Computed values

## Cd3Zn2SSe4 (space group Imm2)
PET-MAD-S 1.6 (machine-learned potential) results
remark: without LO-TO splitting
highest optical phonon frequency at Γ: 286 1/cm

## NiPt2Co (space group P2/m), biaxially strained by -1.2% in the (001) plane
DFT (r2SCAN) results
atomic volume: 13.2 Å³ per atom

## IrBa2O4 (space group I4/mmm), [100]–[001] shear strain: +3.6%
hybrid DFT (HSE06) results
lowest optical phonon frequency at Γ (imaginary shown as negative): 94.24 1/cm

## ordered In0.2Al0.8P (space group Imm2), [100]–[001] shear strain: +4.5%
hybrid DFT (HSE06) results
calculated band gap: 2.00 eV

## Al2Ru2LaB (space group P4/mmm)
optB88-vdW results
calculated band gap: 0.00 eV

## Cu3Ru5 (space group P-6m2)
PET-OMAD-S (machine-learned potential) results
incompressibility: 232 GPa

## NiBaPF (space group P4/nmm)
optPBE-vdW results
atomic volume: 19.2 Å³ per atom

## rubidium hexafluorotantalate (space group Fm-3m)
PET-MAD-S 1.6 (machine-learned potential) results
E_f: -3.51 eV atom⁻¹